[RPBE on rescaled r2SCAN geometries] Ta2AlC (space group P63/mmc), H trapped at a vacancy of Ta, H next to 1 Al and 2 Ta (remark: not checked against measurements): Eb of interstitial H to the vacancy (no ZPE, Eb > 0 for attraction) = 0.39 eV, H–vacancy binding energy (relative to interstitial H, positive for attraction, with r2SCAN ZPE correction) = 0.33 eV
[PBEsol on rescaled r2SCAN geometries] titanium disilicide (TiSi2) (space group Cmcm), one H atom captured by the Ti monovacancy, H next to 2 Si and 2 Ti (remark: not checked against measurements): Eb of interstitial H to the vacancy (no ZPE, Eb > 0 for attraction) = 0.39 eV, H–vacancy binding energy (relative to interstitial H, positive for attraction, with r2SCAN ZPE correction) = 0.41 eV
[PBEsol on rescaled r2SCAN geometries] scandium trialuminide (Al3Sc) (space group Pm-3m), one H atom captured by the Al monovacancy, H next to 1 Al and 2 Sc (remark: not checked against measurements): Eb of interstitial H to the vacancy (no ZPE, Eb > 0 for attraction) = 0.60 eV, H–vacancy binding energy (relative to interstitial H, positive for attraction, with r2SCAN ZPE correction) = 0.62 eV
[DFT (r2SCAN)] molybdenum monocarbide (MoC) (space group P-6m2), one H atom captured by the Mo monovacancy, H next to 1 C (remark: not checked against measurements): Eb of interstitial H to the vacancy (no ZPE, Eb > 0 for attraction) = 0.93 eV, ZPE-corrected binding energy of interstitial hydrogen to the vacancy (positive for attraction) = 0.95 eV
[PBEsol on rescaled r2SCAN geometries] AlNTi2 (space group P63/mmc), one H atom captured by the N monovacancy, H next to 6 Ti (remark: not checked against measurements): Eb of interstitial H to the vacancy (no ZPE, Eb > 0 for attraction) = 1.01 eV, H–vacancy binding energy (relative to interstitial H, positive for attraction, with r2SCAN ZPE correction) = 1.02 eV
[r2SCAN+rVV10 on rescaled r2SCAN geometries] titanium monocarbide (TiC) (space group Fm-3m), one H atom captured by the Ti monovacancy, H next to 5 Ti, host C displaced off the lattice sites (remark: not checked against measurements; the lone vacancy reconstructs, with host C displaced off the lattice sites): Eb of interstitial H to the vacancy (no ZPE, Eb > 0 for attraction) = 1.82 eV, H–vacancy binding energy (relative to interstitial H, positive for attraction, with r2SCAN ZPE correction) = 1.96 eV
[DFT (r2SCAN)] RuTi (space group Pm-3m), H trapped at a vacancy of Ti, H next to 2 Ru and 2 Ti (remark: not checked against measurements; it has a very soft mode at the vacancy, so its vibrations are rough): ZPE-corrected binding energy of interstitial hydrogen to the vacancy (positive for attraction) = 0.99 eV
[DFT (r2SCAN)] vanadium disilicide (VSi2) (space group P6222), one H atom captured by the Si monovacancy, H next to 2 V and 1 Si (remark: not checked against measurements): Eb of interstitial H to the vacancy (no ZPE, Eb > 0 for attraction) = 1.01 eV, ZPE-corrected binding energy of interstitial hydrogen to the vacancy (positive for attraction) = 1.07 eV
[PBEsol on rescaled r2SCAN geometries] ditantalum carbide (Ta2C) (space group P-3m1), one H atom captured by the C monovacancy, H next to 6 Ta (remark: not checked against measurements): Eb of interstitial H to the vacancy (no ZPE, Eb > 0 for attraction) = 0.35 eV, H–vacancy binding energy (relative to interstitial H, positive for attraction, with r2SCAN ZPE correction) = 0.41 eV
[DFT (r2SCAN)] niobium(IV) carbide (NbC) (space group Fm-3m), one H atom captured by the C monovacancy, H next to 6 Nb (remark: not checked against measurements): Eb of interstitial H to the vacancy (no ZPE, Eb > 0 for attraction) = 1.96 eV, ZPE-corrected binding energy of interstitial hydrogen to the vacancy (positive for attraction) = 2.13 eV
[RPBE on rescaled r2SCAN geometries] ZrSi2 (space group Cmcm), H trapped at a vacancy of Zr, H next to 1 Si and 1 Zr (remark: not checked against measurements; it has a very soft mode at the vacancy, so its vibrations are rough): H–vacancy binding energy (relative to interstitial H, positive for attraction, with r2SCAN ZPE correction) = 0.50 eV
[r2SCAN+rVV10 on rescaled r2SCAN geometries] Au (space group Fm-3m), H trapped at a vacancy, H next to 3 Au: Eb of interstitial H to the vacancy (no ZPE, Eb > 0 for attraction) = 0.35 eV, H–vacancy binding energy (relative to interstitial H, positive for attraction, with r2SCAN ZPE correction) = 0.33 eV
[DFT (r2SCAN)] vanadium metal (V) (space group Im-3m), H bound to a monovacancy, H next to 5 V (remark: run without spin, though r2SCAN would give the crystal moments): Eb of interstitial H to the vacancy (no ZPE, Eb > 0 for attraction) = 0.33 eV, ZPE-corrected binding energy of interstitial hydrogen to the vacancy (positive for attraction) = 0.39 eV
[RPBE on rescaled r2SCAN geometries] iridium monosilicide (IrSi) (space group Pnma), one H atom captured by the Ir monovacancy, H next to 1 Ir and 1 Si (remark: not checked against measurements): Eb of interstitial H to the vacancy (no ZPE, Eb > 0 for attraction) = 0.66 eV, H–vacancy binding energy (relative to interstitial H, positive for attraction, with r2SCAN ZPE correction) = 0.59 eV
[r2SCAN+rVV10 on rescaled r2SCAN geometries] Ti2AlC (space group P63/mmc), H trapped at a vacancy of C, H next to 6 Ti (remark: not checked against measurements): Eb of interstitial H to the vacancy (no ZPE, Eb > 0 for attraction) = 0.43 eV, H–vacancy binding energy (relative to interstitial H, positive for attraction, with r2SCAN ZPE correction) = 0.51 eV
[PBEsol on rescaled r2SCAN geometries] dinickel silicide (Ni2Si) (space group Pnma), one H atom captured by the Si monovacancy, H next to 5 Ni (remark: not checked against measurements): Eb of interstitial H to the vacancy (no ZPE, Eb > 0 for attraction) = 1.10 eV, H–vacancy binding energy (relative to interstitial H, positive for attraction, with r2SCAN ZPE correction) = 1.11 eV